Simulation summary

alpha-aluminum oxide, vanadium-on-Al substitution, +2 charge state, 1 × 10²⁰ defects per cm³, excluding scattering by free carriers, isotropic average
functional: HSE06 (partly with r2SCAN force constants) + T-matrix and Boltzmann transport
remark: the same calculation in r2SCAN missed its lab check on dopants that give free carriers; the defect's scattering is probably a little low
lattice thermal conductivity κ$_{L}$ at 200 K: 53.0 W/mK
lattice thermal conductivity κ$_{L}$ at 400 K: 22.3 W/mK
lattice thermal conductivity κ$_{L}$ at 600 K: 14.9 W/mK

dissociation of adsorbed H$_{2}$O into adsorbed OH and H on PF$_{3}$-precovered Ru(0001) (2.9 PF$_{3}$ per nm²), lateral cell area: 1.02 nm²
functional: harmonic transition-state theory on rev-vdW-DF2
remark: this method missed its lab check on clean surfaces' barriers; any barrier to entering the layer is left out
log10(reaction probability per collision from the gas) at 300 °C, site blocking by the layer ignored: -3.4

Si0.5Ge0.5(100)-(2×1), with one H on each dimer atom, etch step (*Si)GeH3 + *Ge-H → *Si + *Ge + GeH4(g) (GeH4 leaving, with a neighbour's H; once the site has reacted with 2 H2), at the Ge that starts bonded to H at 1.53, H at 1.53, H at 1.54 and Si at 2.40 Å, whose 2.40 Å bond breaks, 1.22 nm² cell
functional: r2SCAN+rVV10
remark: one random arrangement of the alloy
Δμ$_{z}$ per cell (TS − initial surface, z pointing out of the surface): 0.04 e Å
Hirshfeld charge on the reacting Si atom at the transition state: 0.01 e
Hirshfeld charge on the reacting H atom at the transition state: -0.07 e

otherwise clean Ge(001)-2×1 at ε∥ = −3.0%, reaction SiH2* → SiH* + H* (decomposition of an adsorbed fragment; the group's H moves to a surface Ge atom that is bonded to its site) bridging neighbouring atoms of two dimers in one row (Ge and Ge), lateral cell area of 2.41 nm²
functional: r2SCAN+rVV10
remark: this method missed its lab check on barriers; a state with two lone dangling bonds may have a lower, spin-polarized form
forward reaction barrier, E$_{a}$,fwd: 1.17 eV
reverse activation barrier E$_{a}$(rev): 0.69 eV

osmium (P6$_{3}$/mmc, #194), C bound to a monovacancy
functional: RPBE on rescaled r2SCAN geometries
remark: not checked against measurements
log10 of the vacancy concentration per host atom required to trap 50% of the C at 100 °C: -24.0
log10 of the vacancy concentration per host atom required to trap 50% of the C at 400 °C: -13.7
log10 of the vacancy concentration per host atom required to trap 50% of the C at 800 °C: -9.0

β-phase Si$_{3}$N$_{4}$ (0001) surface with areal densities of 6.0 NH$_{2}$/nm² and 6.0 NH/nm², band of the symmetric Si-N stretch of NH bonded to two Si (mixed with the rock of SiH3 bonded to N; skeletal bend at SiH3 bonded to N; one mode per cell) at the reacting site after the step N-H* + SiH3(NiPr2) → N-SiH3* + HNiPr2, A$_{cell}$ = 1.5 nm²
functional: DFT-PBEsol
remark: the product may have lower forms
average interatomic distance in the bonds that stretch: 1.724 Å

silicon nitride Si-N scission by OH⁻ with N(CH$_{3}$)$_{4}$⁺ (aqueous, cluster model Si(NH$_{2}$)(OH)$_{2}$-N(SiH$_{3}$)$_{2}$), extra explicit H2O: 3, etchant: 1 mol/L, preassociated, mechanism: associative
functional: LC-ωPBE-D3(BJ)/SMD//B3LYP-D4
remark: this method missed its lab check
relative Gibbs energy of the pre-reactive complex (25 °C, separated reactants as zero): -13.5 kJ/mol
Gibbs free energy of the first transition state (Si-O bond formation) relative to the separated reactants at 25 °C: 46.9 kJ/mol
Gibbs free energy at 25 °C of adduct intermediate Int1 referenced to the infinitely separated reactants: 16.7 kJ/mol
Gibbs energy ΔG of transition state 2 (transfer of hydrogen) relative to the infinitely separated reactants at 25 °C: 35.8 kJ/mol
ΔG(IM2) relative to isolated reactants (adduct, T = 25 °C): 5.5 kJ/mol
G$_{rel}$ of the 3rd intermediate (adduct, T = 25 °C, zero at isolated reactants): -5.3 kJ/mol

4H-silicon carbide, Pt$_\text{Si}$, 4H polytype, charge -2, spin 1, on the hexagonal site of Si, about C3v symmetry, nucleus: C with 4 Si at 1.86 to 1.90 Å, 4.78 Å from the atom with the most spin, mean of 3 alike
functional: r2SCAN on HSE06 geometries
remark: the ground state is unsure
integrated spin magnetization in the atom's Voronoi volume: 0.004 electrons

aqueous Si(SiH$_{3}$)$_{3}$–Br + H$_{3}$O⁺ acid hydrolysis reaction (Si–Br cleavage, cluster model of Si following a halogen etch), 1 extra explicit H2O, 1 M etchant, associative mechanism
functional: ωB97M-V/C-PCM//B3LYP-D4
remark: this method missed its lab check; no saddle was found, so a constrained structure stands in for it; with so few waters the separated reactants lie too high, so the etchant seems too reactive
Gibbs free energy of the first transition state (Si-O bond formation) relative to the separated reactants at 25 °C: 94.8 kJ/mol
ΔG of TS2 vs. separated reactants (Si–Br cleavage, 25 °C): 120.3 kJ/mol

pristine RuO$_{2}$(110), ordered monolayer of the sulfonic acid C6H6O3S (R-SO3H → RSO3* + H*, R = phenyl, H* on a surface anion), 3.4 × 10¹⁴ molecules/cm², 2 per cell
functional: optB88-vdW on rev-vdW-DF2 geometries
remark: not checked against measurements; r2SCAN+rVV10's magnetism here may be an artefact; without spin, though the layer may be magnetic
SAM formation energy per molecule vs the unfunctionalized surface and gas-phase precursor (negative if exothermic): -3.12 eV

gaseous PF4, name: phosphorus tetrafluoride
functional: G0W0@ωB97X-D3(BJ)//ωB97X-D3(BJ)
remark: not checked against measurements
binding energy of occupied level 13, counted from the highest, with levels of like energy grouped: 38.0 eV
binding energy of occupied level 14, counted from the highest, with levels of like energy grouped: 39.0 eV
binding energy of occupied level 15, counted from the highest, with levels of like energy grouped: 40.6 eV

zincblende indium phosphide, W$_\text{In}$, overall spin moment 2 μB when the defect charge is +1, 1 μB when it is 0
functional: DD-r2SCAN + one-dimensional multiphonon theory with HSE06 coupling
remark: from an extrapolated curve; other routes probably dominate; such values missed their lab check badly, and real capture can be far faster
electron-capture cross section of the +1 charge state at 300 K, direct multiphonon process: 1.7e-20 cm²

substrate-free HfO$_{2}$ film with a thickness of 2 cation layers, cut parallel to the (001) plane of the polar Pca21 crystal, polar axis ∥ c, double-sided H$_{2}$O adsorption at 2 per 26 Å² per face
functional: LDA on r2SCAN+rVV10 geometries
remark: not checked against measurements; it may have no barrier to the lower form; sensitive to the arrangement of H; only metastable
E$_{vac}$ at the face with positive polarisation charge referenced to E$_{vac}$ at the face with negative polarisation charge: -0.31 eV

tantalum diboride (P6/mmm, #191), Li$_\text{Ta}$
functional: DFT-r2SCAN
q$_{Bader}$(Li): 0.88 e
local magnetic moment on Li: 0 Bohr magnetons
relaxation volume ΔV$_{rel}$: -2.6 Å3
d$_{min}$(Li-B): 2.39 Å
d$_{min}$(Li-Ta): 3.08 Å

rhenium (P6$_{3}$/mmc, #194), suspended (0001)-oriented film, 0.67 nm in thickness,, 3-layer slab at 300 K, current in the [1-100] direction
functional: RPBE on rescaled r2SCAN geometries
remark: not checked against measurements
ballistic conductance normalised to width: 15.7 G₀/nm
Sharvin conductance per unit area: 1.80 ×10¹⁵ S/m²
(G$_{bal}$/A)/(G$_{bal}$/A)_bulk: 1.63
electrical conductivity normalized to the bulk value for the same constant relaxation time: 1.63

bond-breaking step CH$_{3}$OH* → CH$_{2}$OH* + H* on oxygen-precovered molybdenum (110), 10.7 O nm⁻², lateral cell area: 1.12 nm²
functional: harmonic transition-state theory on optB88-vdW//rev-vdW-DF2
remark: the same calculation in rev-vdW-DF2 missed its lab check on clean surfaces' barriers; the layer rearranges into a lower form than its reference; the layer has a lower arrangement that the search missed
300 °C reverse rate constant per site at unit coverages, log10(k/s⁻¹): 4.1